First-principles data

Task: estimate the r²SCAN result for intermetallic Sm2Co3Ga9 (space group Cmcm).
Answer: density 8.33 g/cm³, energy above competing phases 11 meV/atom and states at Fermi level 0.38 per eV per atom

Q: What does r²SCAN give for intermetallic LuIrSn (space group P-62m)?
A: The density is 13.30 g/cm³, the energy above competing phases is -88 meV/atom, the cohesive energy is 5.79 eV/atom and the states at Fermi level is 0.56 per eV per atom.